Relaxed structures from a DFT study of these cases:
- F on N's site with added H near the interface of SiO2 on the polar faces of GaN
- F on N's site near the interface of SiO2 on the polar faces of GaN

They can include metastable forms and reference structures, such as a clean host or a free molecule. Learned potentials proposed many of the starting structures, and made any amorphous part.

A periodic cell (FGa79H6N74O73Si33, charge +1, net moment 1 μB), relaxed in r2SCAN:
266
Lattice="11.4786 0 0 -0.4415 11.4701 0 0.483 -0.349 25.1699" pbc="T T T"
N 2.309 8.854 0.429
N 8.465 7.206 0.506
N 4.6 11.119 0.596
N 9.39 4.186 0.698
N 6.255 4.888 0.744
N 3.227 5.74 0.709
N 0.128 6.487 0.7
N 5.414 8.018 0.674
N 1.897 0.468 0.841
N 1.022 3.471 0.836
N 10.718 9.572 0.813
N 7.728 10.365 0.838
N 10.325 1.189 0.894
N 7.2 1.929 0.884
N 4.116 2.728 0.958
Ga 8.021 5.437 1.25
Ga 10.266 7.743 1.225
Ga 4.077 9.354 1.204
Ga 3.726 0.888 1.338
Ga 11.139 4.745 1.334
Ga 1.888 7.07 1.251
Ga 7.199 8.56 1.299
Ga 1.038 10.097 1.304
Ga 6.761 0.118 1.373
Ga 8.982 2.426 1.409
Ga 2.772 4.003 1.426
Ga 5 6.212 1.354
Ga 0.572 1.708 1.487
Ga 5.884 3.188 1.508
Ga 9.463 10.893 1.481
N 1.905 7.051 3.244
N 10.271 7.785 3.222
N 4.097 9.322 3.215
N 6.755 0.127 3.34
N 3.685 0.896 3.327
N 11.17 4.727 3.299
N 8.07 5.5 3.265
N 4.987 6.264 3.304
N 7.187 8.55 3.26
N 1.031 10.076 3.273
N 0.59 1.681 3.413
N 8.956 2.426 3.369
N 5.872 3.192 3.428
N 2.778 3.982 3.364
N 9.424 10.846 3.411
Ga 9.408 4.219 3.897
Ga 6.302 4.996 3.939
Ga 3.219 5.775 3.941
Ga 0.129 6.527 3.886
Ga 8.522 7.296 3.872
Ga 5.416 8.055 3.909
Ga 2.355 8.82 3.921
Ga 10.755 9.548 3.932
Ga 1.92 0.381 3.955
Ga 10.298 1.168 4.01
Ga 7.194 1.903 3.998
Ga 4.089 2.68 3.995
Ga 1.015 3.474 3.985
Ga 7.639 10.325 3.956
Ga 4.547 11.083 3.951
N 1.903 0.383 5.915
N 7.177 1.921 5.943
N 1.013 3.459 5.923
N 9.412 4.217 5.867
N 6.314 5.005 5.925
N 3.24 5.761 5.896
N 0.131 6.521 5.874
N 8.525 7.314 5.854
N 5.431 8.045 5.893
N 2.357 8.827 5.891
N 10.758 9.56 5.894
N 7.638 10.327 5.922
N 4.55 11.088 5.923
N 10.294 1.161 5.965
N 4.091 2.697 5.953
Ga 8.101 5.517 6.266
Ga 8.943 2.439 6.514
Ga 11.175 4.729 6.516
Ga 1.916 7.038 6.501
Ga 10.289 7.8 6.525
Ga 7.185 8.554 6.548
Ga 9.421 10.816 6.534
Ga 6.755 0.131 6.564
Ga 3.659 0.894 6.554
Ga 0.604 1.67 6.56
Ga 5.864 3.217 6.569
Ga 2.764 3.992 6.557
Ga 4.988 6.274 6.582
Ga 4.117 9.31 6.571
Ga 1.027 10.083 6.568
F 8.5 5.631 8.241
N 1.92 7.044 8.433
N 6.761 0.145 8.527
N 3.642 0.892 8.509
N 0.605 1.662 8.524
N 8.911 2.448 8.451
N 5.835 3.232 8.518
N 2.728 4.003 8.504
N 11.172 4.702 8.471
N 4.972 6.263 8.548
N 10.272 7.814 8.491
N 7.188 8.547 8.525
N 9.432 10.799 8.492
N 4.135 9.304 8.55
N 1.025 10.091 8.551
Ga 10.275 1.149 9.016
Ga 0.16 6.521 9.011
Ga 4.042 2.709 9.086
Ga 2.34 8.792 9.147
Ga 4.541 11.123 9.133
Ga 1.91 0.391 9.236
Ga 7.146 1.956 9.154
Ga 1.008 3.441 9.201
Ga 9.513 4.087 9.179
Ga 3.191 5.77 9.194
Ga 5.451 8.008 9.23
Ga 10.769 9.559 9.219
Ga 7.664 10.36 9.169
Ga 8.555 7.458 9.273
Ga 6.155 4.958 9.391
N 10.213 1.184 10.892
N 0.212 6.518 10.873
N 3.971 2.743 10.969
N 7.105 1.953 11.1
N 9.343 4.21 11.063
N 3.206 5.762 11.118
N 2.364 8.795 11.096
N 7.73 10.354 11.115
N 4.523 11.143 11.116
N 0.885 3.423 11.224
N 8.505 7.264 11.188
N 5.472 8.038 11.249
N 1.911 0.4 11.289
N 10.78 9.482 11.258
N 6.139 4.922 11.389
Ga 4.117 9.337 11.502
Ga 11.108 4.847 11.634
Ga 6.786 0.148 11.709
Ga 0.415 1.563 11.727
Ga 8.897 2.403 11.686
Ga 10.357 7.589 11.718
Ga 9.525 10.903 11.692
Ga 3.726 1.03 11.761
Ga 5.687 3.083 11.814
Ga 2.71 3.991 11.815
Ga 7.969 5.437 11.761
Ga 1.882 7.002 11.8
Ga 7.244 8.619 11.915
Ga 1.088 10.031 11.93
Ga 4.867 6.271 12.035
O 10.62 6.052 13.067
O 10.951 0.341 13.187
O 4.849 2.006 13.239
H 2.726 3.944 13.339
H 1.66 6.947 13.307
O 6.644 -0.178 13.446
O 8.928 1.999 13.445
O 8.179 5.298 13.543
O 7.415 8.932 13.697
O 1.46 9.779 13.671
O 4.77 6.431 13.842
Si 9.816 0.935 14.27
Si 9.586 5.58 14.255
Si 7.072 10.352 14.42
O 8.497 11.121 14.749
Si 4.938 2.413 14.843
O 6.033 3.633 14.874
O 10.131 4.248 14.959
O 3.094 8.079 14.972
Si 2.363 9.519 14.969
O 3.552 10.639 14.954
Si 3.892 6.691 15.177
O 2.804 5.479 15.35
O 9.598 6.834 15.274
O 3.486 2.901 15.351
O 10.574 1.685 15.478
O 0.966 3.508 15.7
O 6.097 10.234 15.72
O 5.432 1.194 15.765
Si 10.879 3.212 15.949
Si 2.479 4.016 15.961
O 7.346 5.848 16.018
Si 4.731 11.073 15.99
Si 6.753 4.321 16.165
O 1.506 9.651 16.315
Si 8.494 6.948 16.442
O 4.754 6.805 16.581
O 7.883 3.305 16.703
O 8.167 8.526 16.662
O 10.471 9.887 16.859
O 5.596 4.451 17.298
O 10.328 3.362 17.479
O 2.62 4.091 17.544
Si 0.464 9.622 17.522
Si 8.996 9.656 17.499
O 4.212 10.798 17.493
O 8.074 10.973 17.684
Si 5.248 5.934 17.882
O 9.095 6.464 17.863
Si 8.796 3.207 18.052
O 0.515 8.182 18.287
O 0.865 10.813 18.561
O 6.587 6.429 18.697
O 8.554 1.82 18.824
Si 2.724 4.861 18.944
Si 4.848 -0.166 19.022
Si 7.98 0.322 18.995
O 4.049 5.803 18.951
O 9.362 9.206 19.019
O 6.389 0.295 19.145
O 8.333 4.362 19.099
Si 8.12 5.97 19.067
O 1.435 5.809 19.189
O 3.95 1.166 19.272
Si 0.979 7.312 19.579
O 2.859 3.66 19.995
O 4.004 10.061 20.007
Si 1.164 -0.136 20.097
O 2.262 8.046 20.231
O 1.624 1.398 20.331
Si 3.102 2.1 20.304
O 8.116 11.082 20.341
Si 9.403 10.112 20.373
O 8.591 6.623 20.458
O 10.664 11.11 20.525
O 11.222 7.159 20.639
Si 2.856 9.376 20.935
O 1.655 10.451 21.073
Si 9.762 7.373 21.291
O 9.446 8.952 21.486
O 3.968 2.192 21.665
O 5.363 0.037 22.316
O 3.252 8.93 22.457
Si 4.846 1.474 22.793
O 9.672 6.752 22.815
O 5.739 8.955 23.391
O 4.93 4.463 23.502
O 11.075 4.581 23.536
O 1.128 7.646 23.498
O 6.062 2.233 23.567
O 9.781 2.22 23.621
O 8.377 4.419 23.635
O 2.335 5.033 23.551
O 6.979 6.553 23.645
O 1.134 1.189 23.722
O 7.798 -0.251 23.795
O 4.281 6.906 23.789
O 8.32 8.626 23.842
Si 2.298 8.699 23.765
O 9.924 10.642 23.817
Ga 5.611 10.695 23.758
O 3.716 1.024 23.944
Ga 0.772 5.896 23.902
Si 8.536 7.039 23.929
O 1.647 10.195 23.874
Si 9.803 3.762 24.037
Ga 6.615 4 23.95
Ga 10.869 0.884 24.081
Si 3.784 5.377 24.077
Si 5.742 7.554 24.069
Si 2.325 0.276 24.247
Si 8.455 10.165 24.233
H 7.648 1.545 25.027
H 1.52 3.064 24.982
H 11.147 9.351 24.967
H 4.676 2.402 25.112

A periodic cell (FGa79H6N74O73Si33, charge +2), relaxed in r2SCAN:
266
Lattice="11.4786 0 0 -0.4415 11.4701 0 0.483 -0.349 25.1699" pbc="T T T"
N 2.3 8.854 0.433
N 8.455 7.203 0.512
N 4.591 11.118 0.597
N 9.379 4.186 0.711
N 3.217 5.741 0.714
N 0.117 6.487 0.708
N 5.405 8.017 0.679
N 1.885 0.467 0.845
N 1.01 3.472 0.844
N 6.244 4.888 0.754
N 10.707 9.568 0.821
N 7.719 10.361 0.846
N 10.314 1.189 0.903
N 7.192 1.929 0.894
N 4.104 2.728 0.963
Ga 8.009 5.436 1.248
Ga 1.877 7.072 1.246
Ga 10.253 7.741 1.225
Ga 4.067 9.354 1.198
Ga 3.715 0.886 1.328
Ga 11.127 4.746 1.336
Ga 7.19 8.557 1.299
Ga 1.027 10.096 1.3
Ga 6.752 0.115 1.367
Ga 8.974 2.426 1.414
Ga 2.76 4.004 1.424
Ga 4.989 6.213 1.352
Ga 0.562 1.707 1.486
Ga 5.873 3.185 1.508
Ga 9.453 10.893 1.481
N 1.894 7.052 3.247
N 10.255 7.783 3.235
N 4.087 9.322 3.217
N 6.746 0.125 3.343
N 3.674 0.894 3.327
N 11.154 4.727 3.312
N 8.056 5.499 3.28
N 4.975 6.265 3.309
N 7.179 8.546 3.271
N 1.019 10.075 3.275
N 0.58 1.681 3.417
N 8.947 2.43 3.385
N 5.86 3.188 3.436
N 2.766 3.982 3.369
N 9.414 10.846 3.417
Ga 1.909 0.379 3.948
Ga 9.394 4.223 3.904
Ga 6.285 4.994 3.927
Ga 3.205 5.776 3.935
Ga 0.121 6.529 3.88
Ga 8.509 7.292 3.877
Ga 5.404 8.058 3.904
Ga 2.345 8.822 3.915
Ga 10.745 9.548 3.929
Ga 4.537 11.082 3.943
Ga 10.29 1.167 4.008
Ga 7.184 1.899 3.994
Ga 4.074 2.677 3.988
Ga 1.003 3.473 3.981
Ga 7.63 10.324 3.953
N 1.891 0.382 5.916
N 7.168 1.917 5.947
N 0.998 3.461 5.926
N 9.389 4.228 5.907
N 6.291 4.999 5.93
N 3.229 5.763 5.899
N 0.124 6.523 5.875
N 8.509 7.3 5.894
N 5.422 8.047 5.898
N 2.347 8.829 5.891
N 10.747 9.558 5.897
N 7.63 10.324 5.927
N 4.541 11.088 5.923
N 10.284 1.161 5.971
N 4.076 2.693 5.956
Ga 8.065 5.51 6.258
Ga 3.646 0.887 6.544
Ga 8.933 2.432 6.517
Ga 5.851 3.205 6.544
Ga 2.75 3.992 6.547
Ga 11.167 4.736 6.508
Ga 1.906 7.044 6.491
Ga 10.285 7.798 6.517
Ga 9.412 10.815 6.531
Ga 6.745 0.126 6.558
Ga 0.595 1.67 6.556
Ga 4.974 6.281 6.562
Ga 7.171 8.558 6.553
Ga 4.105 9.313 6.565
Ga 1.016 10.083 6.564
N 1.917 7.051 8.429
N 6.753 0.142 8.527
N 3.636 0.888 8.506
N 0.602 1.667 8.524
N 8.904 2.445 8.457
N 5.842 3.227 8.509
N 2.721 4.009 8.501
N 11.147 4.719 8.465
N 4.991 6.273 8.546
N 10.262 7.794 8.485
N 7.182 8.548 8.534
N 4.128 9.306 8.549
N 9.427 10.795 8.494
F 8.072 5.523 8.581
N 1.016 10.089 8.554
Ga 10.277 1.141 9.017
Ga 0.161 6.525 9.015
Ga 4.019 2.692 9.075
Ga 4.535 11.121 9.138
Ga 1.902 0.391 9.24
Ga 7.151 1.938 9.157
Ga 0.998 3.443 9.201
Ga 9.532 4.06 9.192
Ga 3.169 5.782 9.186
Ga 5.444 8.034 9.238
Ga 2.336 8.799 9.153
Ga 10.765 9.56 9.223
Ga 7.66 10.368 9.174
Ga 8.566 7.507 9.286
Ga 5.975 4.898 9.381
N 10.219 1.186 10.892
N 0.22 6.522 10.874
N 3.986 2.757 10.959
N 7.115 1.955 11.098
N 9.347 4.209 11.061
N 3.223 5.765 11.107
N 2.367 8.797 11.101
N 7.733 10.359 11.117
N 4.525 11.151 11.119
N 0.888 3.428 11.222
N 8.504 7.271 11.18
N 5.474 8.052 11.248
N 1.918 0.407 11.29
N 6.191 4.944 11.29
N 10.78 9.482 11.262
Ga 4.113 9.348 11.522
Ga 11.117 4.852 11.639
Ga 6.789 0.15 11.719
Ga 0.418 1.563 11.738
Ga 8.907 2.399 11.692
Ga 10.364 7.592 11.725
Ga 9.528 10.908 11.702
Ga 3.734 1.042 11.768
Ga 5.705 3.082 11.801
Ga 2.714 3.996 11.812
Ga 8.005 5.45 11.767
Ga 1.891 7.004 11.804
Ga 7.246 8.63 11.924
Ga 1.092 10.037 11.939
Ga 4.884 6.287 12.011
O 10.601 6.061 13.054
O 10.964 0.35 13.183
O 4.869 2.029 13.226
H 2.74 3.944 13.333
H 1.663 6.915 13.308
O 6.646 -0.187 13.449
O 8.931 1.994 13.445
O 8.17 5.302 13.542
O 7.42 8.928 13.702
O 1.471 9.776 13.673
O 4.816 6.375 13.815
Si 9.827 0.937 14.275
Si 9.581 5.582 14.259
Si 7.08 10.35 14.43
O 8.511 11.116 14.735
Si 4.953 2.426 14.843
O 6.054 3.638 14.864
O 10.136 4.241 14.931
O 3.165 8.082 14.884
Si 2.392 9.503 14.96
O 3.559 10.645 14.956
Si 3.931 6.681 15.146
O 3.499 2.916 15.337
O 2.822 5.489 15.319
O 9.611 6.835 15.271
O 10.589 1.69 15.473
O 0.976 3.523 15.67
O 6.106 10.24 15.726
O 5.44 1.198 15.753
Si 10.892 3.221 15.94
Si 2.487 4.032 15.946
O 7.372 5.845 16.012
Si 4.737 11.079 15.996
Si 6.771 4.321 16.164
O 1.544 9.572 16.314
Si 8.511 6.953 16.447
O 4.783 6.806 16.549
O 7.898 3.3 16.697
O 8.188 8.532 16.653
O 10.506 9.87 16.852
O 5.607 4.455 17.286
O 10.341 3.379 17.464
O 2.615 4.117 17.527
Si 0.495 9.593 17.521
Si 9.029 9.654 17.496
O 4.22 10.804 17.495
O 8.118 10.978 17.674
Si 5.264 5.942 17.866
O 9.114 6.47 17.864
Si 8.812 3.21 18.047
O 0.526 8.162 18.299
O 0.907 10.793 18.545
O 6.603 6.436 18.679
O 8.581 1.822 18.816
Si 2.741 4.869 18.936
O 4.057 5.824 18.924
Si 4.878 -0.175 19.029
Si 8.013 0.32 18.986
O 9.384 9.198 19.015
O 6.421 0.28 19.129
O 8.343 4.365 19.09
Si 8.134 5.974 19.065
O 1.452 5.802 19.215
O 3.989 1.159 19.291
Si 0.991 7.304 19.598
O 2.907 3.66 19.971
O 4.037 10.046 20.008
Si 1.194 -0.136 20.075
O 2.268 8.052 20.246
O 1.638 1.407 20.291
Si 3.12 2.1 20.296
O 8.148 11.085 20.334
Si 9.429 10.107 20.367
O 8.598 6.624 20.459
O 10.698 11.095 20.508
O 11.232 7.15 20.655
Si 2.876 9.382 20.938
O 1.695 10.478 21.067
Si 9.768 7.371 21.295
O 9.459 8.953 21.487
O 3.949 2.195 21.681
O 5.361 0.044 22.312
O 3.254 8.941 22.469
Si 4.835 1.474 22.799
O 9.67 6.749 22.821
O 5.739 8.954 23.396
O 4.922 4.464 23.509
O 1.122 7.644 23.502
O 6.049 2.231 23.583
O 9.761 2.217 23.638
O 11.069 4.573 23.552
O 2.324 5.031 23.559
O 6.972 6.55 23.65
O 1.124 1.195 23.732
O 8.368 4.424 23.652
Ga 5.606 10.695 23.75
O 7.792 -0.25 23.808
O 4.272 6.907 23.795
O 8.316 8.623 23.847
Si 2.288 8.701 23.763
O 9.919 10.639 23.829
Ga 0.762 5.896 23.9
Si 8.529 7.035 23.929
O 1.625 10.193 23.88
O 3.712 1.011 23.952
Si 9.793 3.76 24.046
Ga 6.606 3.999 23.95
Ga 10.859 0.884 24.082
Si 3.774 5.378 24.078
Si 5.734 7.553 24.069
Si 2.313 0.274 24.246
Si 8.448 10.162 24.236
H 7.643 1.547 25.036
H 1.506 3.068 24.989
H 11.134 9.347 24.974
H 4.669 2.405 25.117

A periodic cell (FGa79H6N74O73Si33), relaxed in r2SCAN:
266
Lattice="11.4786 0 0 -0.4415 11.4701 0 0.483 -0.349 25.1699" pbc="T T T"
N 2.306 8.85 0.427
N 8.465 7.204 0.496
N 4.599 11.114 0.593
N 9.391 4.18 0.682
N 6.254 4.884 0.732
N 3.225 5.735 0.7
N 0.128 6.483 0.687
N 5.412 8.016 0.666
N 1.899 0.462 0.839
N 1.028 3.462 0.824
N 10.718 9.566 0.808
N 7.728 10.363 0.828
N 10.33 1.179 0.881
N 7.197 1.921 0.866
N 4.116 2.722 0.952
Ga 8.022 5.432 1.243
Ga 10.267 7.738 1.225
Ga 4.074 9.35 1.209
Ga 3.726 0.884 1.347
Ga 11.146 4.739 1.32
Ga 1.885 7.064 1.254
Ga 7.197 8.558 1.298
Ga 1.034 10.091 1.313
Ga 6.761 0.114 1.377
Ga 8.981 2.413 1.391
Ga 2.774 3.997 1.428
Ga 4.999 6.209 1.35
Ga 0.573 1.703 1.488
Ga 5.886 3.182 1.5
Ga 9.463 10.885 1.484
N 8.071 5.491 3.246
N 1.899 7.047 3.24
N 10.268 7.777 3.213
N 7.182 8.548 3.249
N 4.091 9.32 3.211
N 6.753 0.123 3.336
N 3.685 0.894 3.329
N 8.955 2.402 3.339
N 11.184 4.722 3.273
N 4.983 6.264 3.291
N 1.024 10.07 3.277
N 0.591 1.674 3.409
N 5.875 3.186 3.414
N 2.783 3.977 3.36
N 9.424 10.833 3.408
Ga 9.423 4.196 3.856
Ga 6.296 4.993 3.928
Ga 3.216 5.774 3.944
Ga 0.121 6.519 3.896
Ga 8.518 7.294 3.869
Ga 5.413 8.054 3.914
Ga 2.35 8.815 3.928
Ga 1.92 0.375 3.965
Ga 10.298 1.156 4.01
Ga 7.196 1.901 4
Ga 4.098 2.679 4.005
Ga 1.019 3.469 3.985
Ga 10.749 9.531 3.95
Ga 7.636 10.319 3.965
Ga 4.547 11.081 3.96
N 9.441 4.177 5.786
N 8.505 7.306 5.835
N 1.908 0.374 5.92
N 7.182 1.925 5.94
N 1.024 3.449 5.917
N 6.307 5.012 5.897
N 3.232 5.766 5.889
N 0.113 6.513 5.875
N 5.422 8.054 5.885
N 2.348 8.823 5.89
N 10.744 9.533 5.909
N 7.633 10.323 5.921
N 4.551 11.094 5.923
N 10.301 1.143 5.958
N 4.109 2.702 5.958
Ga 8.116 5.482 6.191
Ga 8.958 2.434 6.509
Ga 11.173 4.713 6.517
Ga 1.898 7.034 6.511
Ga 9.414 10.804 6.546
Ga 6.758 0.136 6.577
Ga 3.663 0.902 6.565
Ga 0.607 1.664 6.564
Ga 5.885 3.238 6.592
Ga 2.771 3.994 6.559
Ga 4.983 6.285 6.587
Ga 10.248 7.771 6.575
Ga 7.177 8.548 6.573
Ga 4.107 9.316 6.574
Ga 1.012 10.073 6.58
F 8.71 5.363 7.993
N 8.942 2.428 8.444
N 1.883 7.048 8.438
N 6.762 0.175 8.534
N 3.655 0.932 8.516
N 0.615 1.656 8.522
N 5.909 3.34 8.538
N 2.754 4.011 8.498
N 11.225 4.675 8.472
N 4.927 6.309 8.535
N 10.146 7.741 8.536
N 7.153 8.588 8.534
N 4.099 9.341 8.547
N 9.423 10.792 8.496
N 0.985 10.082 8.555
Ga 10.285 1.132 9.019
Ga 0.113 6.518 9.017
Ga 4.111 2.771 9.082
Ga 2.312 8.796 9.143
Ga 4.544 11.149 9.134
Ga 1.916 0.388 9.229
Ga 7.163 1.994 9.152
Ga 1.045 3.433 9.198
Ga 9.561 4.061 9.178
Ga 3.189 5.784 9.19
Ga 5.421 8.047 9.213
Ga 10.707 9.496 9.213
Ga 7.658 10.351 9.179
Ga 8.291 7.189 9.323
Ga 6.344 5.19 9.369
N 10.221 1.193 10.898
N 0.201 6.53 10.886
N 3.987 2.767 10.962
N 7.117 1.974 11.102
N 9.348 4.222 11.059
N 3.203 5.778 11.117
N 2.359 8.807 11.091
N 7.725 10.375 11.132
N 4.528 11.16 11.12
N 0.9 3.427 11.218
N 5.465 8.061 11.249
N 1.923 0.41 11.285
N 8.502 7.294 11.308
N 10.782 9.498 11.252
N 6.161 4.96 11.402
Ga 4.11 9.352 11.49
Ga 11.115 4.847 11.636
Ga 6.789 0.173 11.714
Ga 3.739 1.056 11.746
Ga 0.428 1.572 11.713
Ga 8.907 2.422 11.691
Ga 10.34 7.614 11.698
Ga 9.527 10.912 11.688
Ga 5.703 3.132 11.782
Ga 2.719 4.007 11.809
Ga 7.982 5.459 11.811
Ga 1.876 7.013 11.796
Ga 7.241 8.639 11.939
Ga 1.085 10.042 11.916
Ga 4.875 6.284 12.023
O 10.673 5.979 13.104
O 10.96 0.336 13.193
O 4.856 2.033 13.229
H 2.723 3.954 13.335
H 1.672 6.974 13.307
O 6.654 -0.108 13.465
O 8.97 2.026 13.456
O 8.223 5.204 13.583
O 7.359 8.966 13.726
O 1.462 9.785 13.663
O 4.748 6.436 13.842
Si 9.834 0.939 14.273
Si 9.623 5.542 14.276
Si 7.06 10.396 14.43
Si 4.943 2.43 14.827
O 8.498 11.139 14.764
O 6.044 3.64 14.883
O 3.087 8.09 15
Si 2.359 9.53 14.962
O 3.549 10.65 14.95
O 10.144 4.252 15.068
Si 3.881 6.695 15.178
O 3.494 2.921 15.341
O 9.596 6.835 15.258
O 2.783 5.49 15.367
O 10.591 1.667 15.501
O 6.094 10.276 15.74
O 5.413 1.216 15.773
O 0.98 3.481 15.755
Si 10.894 3.183 16.002
Si 2.488 4.019 15.97
O 7.34 5.858 16.025
Si 4.718 11.096 15.991
Si 6.765 4.324 16.169
O 1.5 9.675 16.31
Si 8.5 6.95 16.429
O 4.747 6.798 16.587
O 7.898 3.314 16.719
O 8.17 8.527 16.665
O 10.468 9.898 16.863
O 5.613 4.45 17.311
O 10.341 3.306 17.536
Si 0.464 9.635 17.517
Si 8.993 9.66 17.498
O 4.188 10.813 17.491
O 2.663 4.089 17.553
O 8.073 10.977 17.695
Si 5.255 5.934 17.883
O 9.102 6.462 17.853
Si 8.795 3.199 18.075
O 0.52 8.195 18.285
O 0.864 10.824 18.562
O 6.593 6.437 18.697
O 8.52 1.821 18.854
Si 2.739 4.866 18.947
Si 4.831 -0.16 19.019
Si 7.966 0.315 19.006
O 4.066 5.803 18.968
O 9.36 9.207 19.019
O 8.341 4.368 19.113
Si 8.127 5.976 19.06
O 6.375 0.28 19.151
O 1.446 5.815 19.17
O 3.944 1.179 19.273
Si 0.982 7.314 19.57
O 2.848 3.669 20.009
O 3.983 10.07 20.006
Si 1.156 -0.131 20.098
O 2.262 8.043 20.232
O 1.623 1.4 20.34
Si 3.097 2.107 20.309
Si 9.401 10.113 20.372
O 8.103 11.069 20.35
O 8.595 6.635 20.45
O 10.651 11.126 20.515
O 11.225 7.15 20.629
Si 2.844 9.377 20.939
O 1.633 10.442 21.074
Si 9.768 7.373 21.286
O 9.467 8.954 21.483
O 3.969 2.192 21.666
O 5.362 0.031 22.315
O 3.248 8.932 22.457
Si 4.846 1.468 22.792
O 9.672 6.751 22.809
O 5.738 8.951 23.381
O 4.93 4.462 23.493
O 11.073 4.582 23.519
O 2.336 5.033 23.537
O 1.129 7.643 23.487
O 6.063 2.23 23.558
O 9.794 2.216 23.603
O 8.376 4.406 23.617
O 6.981 6.553 23.638
O 1.14 1.183 23.712
O 7.796 -0.255 23.781
O 4.281 6.902 23.781
O 8.321 8.628 23.827
Si 2.296 8.696 23.768
O 9.922 10.64 23.8
Ga 5.609 10.689 23.762
O 3.716 1.02 23.939
Ga 6.614 3.998 23.948
Ga 0.773 5.893 23.897
Si 8.536 7.042 23.924
O 1.644 10.192 23.87
Si 9.804 3.757 24.025
Ga 10.875 0.878 24.077
Si 3.783 5.374 24.072
Si 5.741 7.552 24.065
Si 2.326 0.27 24.248
Si 8.455 10.165 24.226
H 7.637 1.532 25.01
H 1.532 3.048 24.971
H 11.15 9.346 24.962
H 4.67 2.392 25.107
